Computed values

1. SiH_ads → H_ads + Si_ads on tetragonal-phase MoSi2(112), Si-terminated: r²SCAN+rVV10//rev-vdW-DF2 (remark: not checked against measurements; the surface itself rearranges) ΔE_rxn (species adsorbed separately) -0.34 eV
2. clean Mo(110), reaction MoOCl4 → MoOCl3* + Cl* at a full inhibitor layer of pyridine (bound by pyridine → C5H4N* + ½ H2; 4.6 per nm²), A = 1.54 nm² per cell: rev-vdW-DF2//r²SCAN+rVV10 (remark: not checked against measurements) reaction energy to the adsorbed products, relative to the separated reactants -2.08 eV
3. clean Si(001)-(2×1) surface with rebonded SB step edges, reaction GeH2(g) → GeH2* (addition to dangling bonds; the Ge atom bridges the two sites) at the two atoms of the upper terrace's last dimer (bare Si and bare Si), A = 4.73 nm² per surface cell: r²SCAN+rVV10 (remark: not checked against measurements; the steps were kept buckled, though a level form with spins is lower in some methods) reaction energy for the lowest-energy site found, from separated reactants to product -3.11 eV
4. surface reaction cyclo[C(CH2CH)CH(O)CHCHCHCH](ads) → cyclo[C(CHCH)CH(O)CHCHCHCH](ads) + H(ads) on Ru(10-11): r²SCAN+rVV10//rev-vdW-DF2 (remark: not checked against measurements) ΔE_rxn (species adsorbed separately) -0.70 eV